ωB97M-V/SMD//B3LYP-D4 gives the aqueous cleavage of the Si-N bond of Si(NH2)2(OH)-NHSiH3 (a cluster model of silicon nitride) by water (1 further explicit water, in pure water, associative path) (remark: this method missed its lab check) a Gibbs energy of the product complex relative to the separated reactants (25 °C) of -32.5 kJ/mol.
ωB97M-V/SMD//B3LYP-D4 gives the aqueous cleavage of the Si-Si bond of Si(SiH3)(OH)2-SiH3 (a cluster model of silicon) by HF2⁻ (6 further explicit waters, etchant at 1 mol/L, associative path) (remark: this method missed its lab check) a Gibbs energy of the product complex relative to the separated reactants (25 °C) of -110.1 kJ/mol.
LC-ωPBE-D3(BJ)/SMD//B3LYP-D4 predicts that the oxidative attack of H2O2 on the Ga–P bond of the Ga(OH)2(H2O)–PH2 cluster model of GaP in water (4 further explicit waters, etchant at 1 mol/L, multistep oxidation) (remark: this method missed its lab check; includes the metal's uptake of water; the metal may hold too few waters) has a Gibbs energy of the product complex relative to the separated reactants (25 °C) of -360.5 kJ/mol.
PBE0-D3(BJ)/SMD//B3LYP-D4 gives the aqueous cleavage of the Si-B bond of SiF3-BH3⁻ (a cluster model of boron-doped silicon) by water (3 further explicit waters, in pure water, associative path) (remark: this method missed its lab check) a Gibbs energy of the product complex relative to the separated reactants (25 °C) of -26.0 kJ/mol.
LC-ωPBE-D3(BJ)/SMD//B3LYP-D4 gives the aqueous cleavage of the Si-O bond of Si(OSiH3)2(O⁻)-OSiH3 (a cluster model of SiO2 in an alkali) by water (helped by H3PO4) (3 further explicit waters, etchant at 1 mol/L, associative path) (remark: this method missed its lab check) a Gibbs energy of the product complex relative to the separated reactants (25 °C) of -38.3 kJ/mol.
DLPNO-CCSD(T)/CBS//B3LYP-D4 plus ωB97M-V/SMD solvation gives the Si-Si bond-breaking attack of OH⁻(aq) on the Si(SiH3)(OH)2-SiH3 cluster model of silicon (2 further explicit waters, etchant at 1 mol/L, associative path) (remark: this method missed its lab check) a Gibbs energy of the product complex relative to the separated reactants (25 °C) of -134.4 kJ/mol.
PBE0-D3(BJ)/SMD//B3LYP-D4 gives the aqueous cleavage of the Si-H bond of Si(OSiH3)(SiH3)2-H (a cluster model of silicon's native oxide) by HF with H3O⁺ (3 further explicit waters, etchant at 1 mol/L, its parts already together, associative path) (remark: this method missed its lab check) a Gibbs energy of the product complex relative to the separated reactants (25 °C) of -49.3 kJ/mol.
DLPNO-CCSD(T)/CBS//B3LYP-D4 plus ωB97M-V/SMD solvation predicts that the attack of aqueous F⁻, accompanied by NH4⁺, that breaks the Si–Si bond of the Si cluster model SiH(SiH3)(OH)-SiH3 (3 further explicit waters, etchant at 1 mol/L, its parts already together, associative path) (remark: this method missed its lab check) has a Gibbs energy of the product complex relative to the separated reactants (25 °C) of -71.0 kJ/mol.
DLPNO-CCSD(T)/CBS//B3LYP-D4 plus ωB97M-V/SMD solvation gives the aqueous cleavage of the Si-Si bond of SiH(NH2)2-SiH3 (a cluster model of silicon-rich nitride) by F⁻ (3 further explicit waters, etchant at 1 mol/L, associative path) (remark: this method missed its lab check) a Gibbs energy of the product complex relative to the separated reactants (25 °C) of -74.9 kJ/mol.
LC-ωPBE-D3(BJ)/SMD//B3LYP-D4 predicts that H3PO4 attack on the Si-O bond of SiF2-O in the SiF2O(SiH2O)4 ring, a cluster model of SiO2, in water (3 further explicit waters, etchant at 1 mol/L, associative path) (remark: this method missed its lab check) has a Gibbs energy of the product complex relative to the separated reactants (25 °C) of 33.9 kJ/mol.
PBE0-D3(BJ)/SMD//B3LYP-D4 predicts that the aqueous Si(OH)3-OSi(OH)3 + H3PO4 reaction (Si–O cleavage, SiO2 cluster model) (2 further explicit waters, etchant at 1 mol/L, associative path) (remark: this method missed its lab check) has a Gibbs energy of the product complex relative to the separated reactants (25 °C) of 6.8 kJ/mol.
ωB97M-V/SMD//B3LYP-D4 gives Nb–N bond scission by H3PO4(aq) in the NbO(OH)2-NHNbO(OH)2 cluster model of an oxidized Nb nitride surface (3 further explicit waters, etchant at 1 mol/L, a path on which the metal first binds the new group) (remark: this method missed its lab check; includes the metal's uptake of water; the metal may hold too few waters; forms with a further bridge, which can be much lower, were left out) a Gibbs energy of the product complex relative to the separated reactants (25 °C) of -153.8 kJ/mol.
PBE0-D3(BJ)/SMD//B3LYP-D4 gives the aqueous cleavage of the Ga-O bond of Ga(OH)2(H2O)-OGa(OH)2(H2O) (a cluster model of Ga2O3) by HF2⁻ (3 further explicit waters, etchant at 1 mol/L, a path on which the metal first binds the new group) (remark: this method missed its lab check; includes the metal's uptake of water; the metal may hold too few waters; forms with a further bridge, which can be much lower, were left out) a Gibbs energy of the product complex relative to the separated reactants (25 °C) of -17.6 kJ/mol.
ωB97M-V/C-PCM//B3LYP-D4 gives the wet-etch step in which aqueous HF2⁻ breaks the Sn-O bond of the SnO2 cluster model Sn(OH)F2-OSn(OH)3 (3 further explicit waters, etchant at 1 mol/L, a path on which the metal first binds the new group) (remark: this method missed its lab check; includes the metal's uptake of water; the metal may hold too few waters; forms with a further bridge, which can be much lower, were left out) a Gibbs energy of the product complex relative to the separated reactants (25 °C) of -199.1 kJ/mol.
ωB97M-V/C-PCM//B3LYP-D4 gives the aqueous cleavage of the Si-O bond of Si-OH at a corner of the cube Si8O12, whose other corners bear H (a cluster model of SiO2) by water (3 further explicit waters, in pure water, associative path) (remark: this method missed its lab check) a Gibbs energy of the product complex relative to the separated reactants (25 °C) of 18.2 kJ/mol.
r2SCAN-D4/SMD//B3LYP-D4 predicts that the aqueous cleavage of the Ga-N bond of Ga(OH)2(H2O)-NHGa(OH)2(H2O) (a cluster model of GaN) by HF2⁻ (3 further explicit waters, etchant at 1 mol/L, a path on which the metal first binds the new group) (remark: this method missed its lab check; includes the metal's uptake of water; the metal may hold too few waters; forms with a further bridge, which can be much lower, were left out) has a Gibbs energy of the product complex relative to the separated reactants (25 °C) of -57.6 kJ/mol.
LC-ωPBE-D3(BJ)/SMD//B3LYP-D4 gives the H2F3⁻ pathway for Si–N cleavage of the SiO_xN_y model cluster Si(OSiH3)3-NHSiH3 in water (3 further explicit waters, etchant at 1 mol/L, associative path) (remark: this method missed its lab check) a Gibbs energy of the product complex relative to the separated reactants (25 °C) of -12.4 kJ/mol.
ωB97M-V/SMD//B3LYP-D4 gives the GeH(GeH3)2-H + Cl2 reaction (Ge–H oxidation, aqueous, Ge cluster model) (3 further explicit waters, etchant at 1 mol/L, one-step oxidation) (remark: this method missed its lab check) a Gibbs energy of the product complex relative to the separated reactants (25 °C) of -277.0 kJ/mol.
LC-ωPBE-D3(BJ)/SMD//B3LYP-D4 gives the wet-etch step in which aqueous HF2⁻ breaks the Hf-O bond of the HfO2 cluster model Hf(OH)3-OHf(OH)3 (3 further explicit waters, etchant at 1 mol/L, a path on which the metal first binds the new group) (remark: this method missed its lab check; includes the metal's uptake of water; the metal may hold too few waters; forms with a further bridge, which can be much lower, were left out) a Gibbs energy of the product complex relative to the separated reactants (25 °C) of -159.7 kJ/mol.
ωB97M-V/SMD//B3LYP-D4 gives the breaking of the germanium-germanium bond in Ge(GeH3)(OH)F-GeH3 (a molecular model of germanium) by the OH⁻ ion in water (3 further explicit waters, etchant at 1 mol/L, associative path) (remark: this method missed its lab check) a Gibbs energy of the product complex relative to the separated reactants (25 °C) of -26.8 kJ/mol.
ωB97M-V/SMD//B3LYP-D4 gives the aqueous WO2(OH)-OWO2OH + H3PO4 reaction (W–O cleavage, WO3 cluster model) (1 further explicit water, etchant at 1 mol/L, a path on which the metal first binds the new group) (remark: this method missed its lab check; includes the metal's uptake of water; the metal may hold too few waters; forms with a further bridge, which can be much lower, were left out) a Gibbs energy of the product complex relative to the separated reactants (25 °C) of 0.6 kJ/mol.
DLPNO-CCSD(T)/CBS//B3LYP-D4 plus ωB97M-V/SMD solvation predicts that F⁻ attack on a Si(OSiH3)3-OH cluster representing SiO2 with Si–O bond rupture in aqueous medium (3 further explicit waters, etchant at 1 mol/L, associative path) (remark: this method missed its lab check) has a Gibbs energy of the product complex relative to the separated reactants (25 °C) of 88.8 kJ/mol.
DLPNO-CCSD(T)/CBS//B3LYP-D4 plus ωB97M-V/SMD solvation predicts that the aqueous cleavage of the Si-Sb bond of SiF3-SbH2 (a cluster model of antimony-doped silicon) by HF (3 further explicit waters, etchant at 1 mol/L, associative path) (remark: this method missed its lab check) has a Gibbs energy of the product complex relative to the separated reactants (25 °C) of -69.4 kJ/mol.
PBE0-D3(BJ)/SMD//B3LYP-D4 gives the aqueous-phase hydrolysis of the Si-O linkage by H3O⁺ in the Si(OH)2F-OSi(OH)3 cluster representing SiO2 (6 further explicit waters, etchant at 1 mol/L, associative path) (remark: this method missed its lab check; probably too high, as the hydronium must stay beside the bond) a Gibbs energy of the product complex relative to the separated reactants (25 °C) of 18.5 kJ/mol.